Calculated properties

Formula; Space group; Case; Theory; Remark; Result
rutile GeO2; -; Mo_i diffusion, net charge +5, unpaired electrons: 1; DFT-r2SCAN; r2SCAN's barrier changed by +0.49 eV from the smaller supercell to the larger, so it may not be converged in the cell's size; "Em along [0 1 0] 2.56 eV; diffusion barrier in the (0 0 1) plane (upper limit) 2.68 eV; migration barrier ΔEm in all three dimensions (upper limit) 2.94 eV"
ZnMnSnF6; P-31c, trigonal; (10-12)-oriented surface, terminated by 2 F, with F beneath, from the bulk band edges; r2SCAN+U; -; conduction band minimum below the vacuum level 2.90 eV
Cs2Zn(N3)4; Pca21, orthorhombic; (100)-oriented surface, Cs-terminated, with 3 N beneath, from the bulk band edges; DFT-r2SCAN; -; conduction band minimum below the vacuum level 0.29 eV
rhombohedral perovskite LaAlO3; -; oxygen monovacancy; DD-RSH-CAM; further charges may be stable; emission FWHM at 300 K for hole capture in charge state +1 0.71 eV